First-principles data

Cr3Nb3Ta [P6mm, #183] | hybrid DFT (HSE06) | calculated band gap 0.00 eV
Al2Ga4AsP5 [P1] | hybrid DFT (HSE06) | calculated band gap 2.27 eV
Ba3Sc2Bi4 [C2/m] | hybrid DFT (HSE06) | calculated band gap 0.80 eV
In2CaTeS3 [C2, #5] | GAM | calculated band gap 1.88 eV
In2Co(010) slab [Fddd, #70], 4.7 Å film | hybrid DFT (HSE06) | calculated band gap 0.00 eV
InCaN, (100) film, about 11 Å thick (on the ordered crystal's own axes), with Ag for the outermost In | HISS | calculated band gap 0.00 eV
Sc4CSeS2 [Cmmm, #65] | WC | calculated band gap 0.00 eV
NbZrO4F [C2/m, #12] | LDA+U | calculated band gap 3.76 eV
SnGaAu3(100) slab [P21/m, #11], 10.9 Å film | r2SCAN+SOC | calculated band gap 0.00 eV
ZnZrHfMg(110) slab [P4mm, #99], 8.7 Å film | DFT (r2SCAN) | calculated band gap 0.00 eV
LiH2N [C2/c], sheet, 2 layers | HSE06+D3 | calculated band gap 4.09 eV
AlNi5(10-10) slab [P-62m, #189], 7.4 Å film | DFT (r2SCAN) | calculated band gap 0.00 eV
IrNiO4, (010) film, about 12 Å thick ({110} on the underlying tetragonal axes), with S for the outermost O | hybrid DFT (HSE06) | calculated band gap 0.00 eV
Sc3RhGaAl2Sn2 [Amm2], (010) surface, 6.0 Å film | DFT-PBEsol | calculated band gap 0.00 eV
Mn5VNb4(101) slab [P4/mmm, #123], 8.8 Å film | DFT-PBEsol | calculated band gap 0.00 eV
CrBa2F6 [Cmce, #64] | DFT-PBEsol | calculated band gap 1.48 eV
orthorhombic silicon diarsenide [Pbam, #55], sheet, 1 layer | HISS | calculated band gap 2.38 eV
GeTe [R-3m] | rVV10 | calculated band gap 0.00 eV [observed: GeTe (R3m): optical gap = 0.8 eV (crystalline, approximate absorption edge, probably Burstein-shifted above the true gap)]
Nb7Ir6 [R-3m], (10-11) surface, 4.5 Å film | DFT (r2SCAN) | calculated band gap 0.00 eV
Nb2Zr3N5(100) slab [C2/m, #12], 13.8 Å film | hybrid DFT (HSE06) | calculated band gap 0.00 eV
LuYO4 [Cm], (010) surface, 7.3 Å film | hybrid DFT (HSE06) | calculated band gap 3.87 eV
KHI2 [I4/mcm, #140] | hybrid DFT (HSE06) | calculated band gap 4.69 eV
KHg2AlS4 [I222], (100) surface, 12.8 Å film | hybrid DFT (HSE06) | calculated band gap 3.04 eV
Al4RhIr2 [P2/m, #10] | DFT (r2SCAN) | calculated band gap 0.00 eV
CsF2(001) slab [I4/mmm, #139], 10.7 Å film | hybrid DFT (HSE06) | calculated band gap 0.00 eV
Sn2Hg3RbCsS8 [P1, #1] | r2SCAN+D3(BJ)-ATM | calculated band gap 2.01 eV
BaMg2S3 [Immm], (010) surface, 5.2 Å film | DFT-PBEsol | calculated band gap 2.79 eV
In3Ir2Sc3, (10-10) film, about 13 Å thick (on the ordered crystal's own axes), with Hf for the outermost Sc | DFT-PBEsol | calculated band gap 0.00 eV
In4CdP4Se(11-20) slab [R3m, #160], 4.2 Å film | DFT-PBEsol | calculated band gap 1.73 eV
Zn2Mo3N [P4132, #213] | TM | calculated band gap 0.00 eV
ZnHf2C(10-10) slab [P63/mmc, #194], 11.2 Å film | DFT (r2SCAN) | calculated band gap 0.00 eV
W4Ni9 [R-3m], (10-11) surface, 3.9 Å film | hybrid DFT (HSE06) | calculated band gap 0.00 eV